Simulation summary

| Formula | Method | Remark | Result |
|---|---|---|---|
| cubic ZnS(110) with a cubic SrTiO$_{3}$(110) overlayer | r2SCAN+rVV10 | - | work of separation 1.06 J/m²; minimum interfacial distance 2.02 angstrom; interface dipole -1.25 eV |
| LaAlO$_{3}$(10$\bar{1}$0)/Ag(111) interface | r2SCAN+rVV10 | this method failed a lab check: a work of adhesion's change between two substrates | work of separation 0.720 J/m²; work of adhesion (lesser of the work of separation and twice the metal surface energy) 0.721 J/m²; contact angle 115 ° |
| orthorhombic Ag$_{2}$SeO$_{4}$(011)/α-Ge$_{3}$N$_{4}$(10$\bar{1}$0) interface | r2SCAN+rVV10 with HSE06 band edges | - | valence-band edge of Ag$_{2}$SeO$_{4}$ above that of Ge$_{3}$N$_{4}$ -0.649 eV; conduction-band edge of Ag$_{2}$SeO$_{4}$ above that of Ge$_{3}$N$_{4}$ -2.44 eV |
| tetragonal KN$_{3}$(112) with a hexagonal Ru(10$\bar{1}$0) overlayer | r2SCAN+rVV10 | this method failed a lab check: work of separation | work of separation 0.896 J/m² |
| monoclinic NbAs$_{2}$(20$\bar{1}$) with a bcc Li(100) overlayer | r2SCAN+rVV10 | - | work of separation 2.22 J/m²; minimum interfacial distance 2.38 angstrom; contact potential across the interface -1.97 eV |
| Ni3Ge on SiGe(110) | DFT (r2SCAN) | - | interface energy E$_{int}$ 0.681 J/m² |
| Pmn21 WTe2(001) on Pnma LaYO3(001) | r2SCAN+rVV10 | this method failed a lab check: work of separation | work of separation 0.462 J/m² |
| P63/mmc TaS2(0001) on Pnna SnWO4(010) | r2SCAN+rVV10 with HSE06 band edges | this method failed a lab check: a barrier's change between two metals on one substrate | n-type Schottky barrier height 1.37 eV; p-type Schottky barrier height 0.411 eV |
| C49 ZrSi$_{2}$(010) with a cubic LaZn(100) overlayer | r2SCAN+rVV10 | - | work of separation 3.60 J/m²; minimum interfacial distance 3.09 angstrom; contact potential across the interface -2.43 eV |
| tetragonal MnF$_{2}$(100) with a tetragonal AlInAs$_{2}$(112) [zincblende (110)] overlayer | r2SCAN+rVV10 | - | work of separation 0.812 J/m²; minimum interfacial distance 1.75 angstrom; interface dipole -0.130 eV |
| interface between NiTa and ZrO$_{2}$ | DFT (r2SCAN) | a learned potential made the glass | separated-electrode WF 4.17 eV; unrelaxed W$_{sep}$ 3.29 J/m² |
| tetragonal ZrO$_{2}$(100) with an orthorhombic Ni$_{2}$Ge(001) overlayer | r2SCAN+rVV10 | this method failed a lab check: work of separation | work of separation 1.59 J/m² |
| Pnma Pd3B(001) on Cmcm ZrSi2(001) | r2SCAN+rVV10 | - | work of separation 3.30 J/m²; minimum interfacial distance 2.13 angstrom; contact potential across the interface 0.565 eV |
| P-3m1 MgI2(0001) on P-3m1 SrMg2N2(0001) | r2SCAN+rVV10 with HSE06 band edges | - | valence-band edge of MgI$_{2}$ above that of SrMg$_{2}$N$_{2}$ -3.05 eV; conduction-band edge of MgI$_{2}$ above that of SrMg$_{2}$N$_{2}$ -1.85 eV |
| β-ThCl$_{4}$(101) with a face-centered cubic Ag(110) overlayer | r2SCAN+rVV10 | this method failed a lab check: work of separation | work of separation 0.397 J/m² |
| I4/mmm Ba3In2O6(001) on P-4m2 HgCdTe2(001) [zincblende (100)] | r2SCAN+rVV10 | - | work of separation 0.405 J/m²; minimum interfacial distance 2.38 angstrom; interface dipole -1.30 eV |
| tetragonal HgCdTe$_{2}$(100) [zincblende (110)]/cubic CeO$_{2}$(110) interface | r2SCAN+rVV10 with HSE06 band edges | - | valence-band edge of HgCdTe$_{2}$ above that of CeO$_{2}$ 2.70 eV; conduction-band edge of HgCdTe$_{2}$ above that of CeO$_{2}$ -0.348 eV |
| 1T-PdTe$_{2}$(0001) with a bcc Na(110) overlayer | r2SCAN+rVV10 | - | work of separation 1.22 J/m²; minimum interfacial distance 2.91 angstrom; contact potential across the interface -1.94 eV |
| hexagonal MoTe$_{2}$(0001) with a rhombohedral RbLuSe$_{2}$(11$\bar{2}$0) overlayer, coincidence cell 2 | r2SCAN+rVV10 | - | work of separation 0.279 J/m²; minimum interfacial distance 3.62 angstrom; interface dipole -0.335 eV |
| cubic C(100) with a hexagonal Hf(10$\bar{1}$0) overlayer | r2SCAN+rVV10 | - | minimum interfacial distance 2.30 angstrom; interface dipole -0.823 eV |
| fcc Cu(111) with a hexagonal ZrNi$_{3}$(10$\bar{1}$0) overlayer, coincidence cell 2 | r2SCAN+rVV10 | - | work of separation 4.03 J/m²; minimum interfacial distance 2.39 angstrom; contact potential across the interface -0.0542 eV |
| cubic TiN(100)/PbFCl-type NdSF(001) interface | r2SCAN+rVV10 with HSE06 band edges | this method failed a lab check: a barrier's change between two metals on one substrate; 4f levels left out | n-type Schottky barrier height -0.416 eV; p-type Schottky barrier height 2.47 eV |
| hexagonal MoS$_{2}$(0001) with a cubic CdTe(111)A overlayer, coincidence cell 2 | r2SCAN+rVV10 | - | interface dipole 0.0509 eV |
| Sr/InAlAs$_{2}$(110) metal-semiconductor junction | r2SCAN with HSE06 band edges | this method failed a lab check: a barrier's change between two contacts on one III–V crystal; this method failed a lab check: a barrier's change between two nitrides or other such compounds on Si or Ge | n-type Schottky barrier height 0.180 eV; p-type Schottky barrier height 1.18 eV |
| W on amorphous ZrO2 | DFT (r2SCAN) | a learned potential made the glass; this method failed a lab check: effective work function on HfO₂ | effective work function 4.05 eV |
| cubic TiN(100) with a cubic Ni$_{3}$Ge(110) overlayer | r2SCAN+rVV10 | - | work of separation 2.88 J/m²; minimum interfacial distance 1.85 angstrom; contact potential across the interface 1.50 eV |
| rhombohedral MoB$_{2}$(01$\bar{1}$2) with an orthorhombic ScSi(010) overlayer | r2SCAN+rVV10 | - | work of separation 3.09 J/m²; minimum interfacial distance 2.38 angstrom; contact potential across the interface -1.64 eV |
| cubic PbTiO$_{3}$(100) with an α-Ti$_{3}$AlC$_{2}$(0001) overlayer | r2SCAN+rVV10 | this method failed a lab check: work of separation | work of separation 3.41 J/m² |
| R-3c InF3(01-12) on P-3m1 CaZn2P2(10-11) | r2SCAN+rVV10 with HSE06 band edges | - | valence-band edge of InF$_{3}$ above that of CaZn$_{2}$P$_{2}$ -5.58 eV; conduction-band edge of InF$_{3}$ above that of CaZn$_{2}$P$_{2}$ -0.643 eV |
| monolayer WSTe stacked on monolayer MoS$_{2}$ | r2SCAN+rVV10 with HSE06 band edges | this method failed a lab check: barrier for holes | valence-band edge of MoS$_{2}$ above that of WSTe -1.53 eV |
| monolayer SnSe$_{2}$ stacked on monolayer HfSe$_{3}$ | r2SCAN+rVV10 with HSE06 band edges | this method failed a lab check: barrier for holes | valence-band edge of HfSe$_{3}$ above that of SnSe$_{2}$ 0.760 eV |
| Pm-3n Nb3Au(110) on F-43m AlSb(110) | r2SCAN+rVV10 | - | minimum interfacial distance 2.53 angstrom; interface dipole -0.683 eV |